The reaction O-H* + MoOF4 → O-MoOF3* + HF at a full inhibitor layer of acetic acid (bound by AcOH + OH* → C2H3O2* + H2O; 5.4 per nm²), less one molecule per cell, on amorphous Al2O3 with 7.2 OH per nm² (1.11 nm² cell) was studied in optB88-vdW//r2SCAN+rVV10 (remark: not checked against measurements; one patch of a glass that a learned potential made; the reference layer relaxed to a lower form; the slab has a lower form), where its transition-state energy referenced to the reactants at infinite separation equals 0.55 eV, its barrier height measured from the adsorbed state equals 1.58 eV, its E_TS(inhibited) − E_TS(uninhibited), each at its best site equals 1.76 eV, its energy of the adsorbed products relative to the separated reactants equals 0.13 eV and its net reaction energy with reactants and products at infinite separation equals -0.19 eV. Within r2SCAN+rVV10, the reaction MoCl5 → MoCl5* (in which the surface's Si-N bond parts) on a-Si3N4 with 4.3 NH2/nm² and 4.3 NH/nm² (1.16 nm² cell) (remark: this method missed its lab check on barriers; its edge-sharing tetrahedra may be unusually reactive; one patch of a glass that a learned potential made; the slab has a lower form) is found to have a transition-state energy referenced to the reactants at infinite separation of -0.99 eV. Within rev-vdW-DF2//r2SCAN+rVV10, the reaction Hf(NMe2)4 → Hf(NMe2)3* + NMe2* (Hf(NMe2)4 = tetrakis(dimethylamido)hafnium) at a full inhibitor layer of pivalic acid (bound by tBuCOOH → C5H9O2* + ½ H2; 3.8 per nm²), less one molecule per cell, on Ru (0001), bare (1.57 nm² cell) (remark: not checked against measurements; from a constrained structure, not a true saddle; the inhibitors move aside, over an unknown barrier) is found to have a transition-state energy referenced to the reactants at infinite separation of 3.06 eV, a barrier height measured from the adsorbed state of 3.90 eV and an E_TS(inhibited) − E_TS(uninhibited), each at its best site of 5.62 eV. The reaction [C4H7O2]* + HfCl4 → Cl* + [C4H7O2]HfCl3 at a full inhibitor layer of butanoic acid (bound by nPrCOOH + OH* → C4H7O2* + H2O; 3.4 per nm²), less one molecule per cell, on amorphous SiO2 with 4.1 OH per 100 Å² of surface (1.45 nm² cell) was studied in r2SCAN+rVV10 (remark: not checked against measurements; a higher saddle may lie on the way; an unconfirmed saddle; one patch of a glass that a learned potential made; the slab has a lower form), where its transition-state energy referenced to the reactants at infinite separation equals 0.05 eV and its barrier height measured from the adsorbed state equals 1.89 eV. Within PBE0-D3(BJ) on r2SCAN+rVV10 geometries, the reaction B-O + H2O → B-OH + H-O of one molecule with one B-O bond in BPSG with an atomic ratio B:P:Si = 3:2:14 (modeled as Si28B6P4O75) (at one 1.35 Å bond picked as typical, with the attacked B bonded to 3 O, and the leaving O to 1 B and 1 Si at an angle of 142° to the bond) (remark: barely checked against measurements; the glass is a bond-switching model; probably about 0.2 eV too low, to judge by coupled cluster on molecules) is found to have a relative TS energy ΔE_TS (w.r.t. the gas-phase reactant and guest-free glass) of 0.83 eV and an energy barrier relative to the most stable pre-reaction complex at the bond of 1.27 eV. The reaction Hf(OtBu)4 → Hf(OtBu)3* + OtBu* (Hf(OtBu)4 = tetrakis(tert-butoxo)hafnium) at a full inhibitor layer of pyridine (bound by pyridine → C5H4N* + ½ H2; 4.7 per nm²) on bare W(110) (1.48 nm² cell) was studied in r2SCAN+rVV10 (remark: not checked against measurements; a structure isn't fully relaxed; from a constrained structure, not a true saddle; the inhibitors move aside, over an unknown barrier), where its transition-state energy referenced to the reactants at infinite separation equals 4.26 eV, its barrier height measured from the adsorbed state equals 5.20 eV and its E_TS(inhibited) − E_TS(uninhibited), each at its best site equals 7.17 eV. Within optB88-vdW//r2SCAN+rVV10, the reaction O-H* + Hf(NEtMe)4 → O-Hf(NEtMe)3* + HNEtMe (Hf(NEtMe)4 = tetrakis(ethylmethylamido)hafnium) at a full inhibitor layer of trimethoxy(propyl)silane (bound by Si(nPr)(OMe)3 + H* → SiC5H13O2* + CH4O; 2.5 per nm²) on amorphous HfO2 with 6.7 OH per nm² (1.19 nm² cell) (remark: not checked against measurements; from a constrained structure, not a true saddle; one patch of a glass that a learned potential made) is found to have a transition-state energy referenced to the reactants at infinite separation of 2.91 eV, a barrier height measured from the adsorbed state of 3.97 eV and an E_TS(inhibited) − E_TS(uninhibited), each at its best site of 5.09 eV.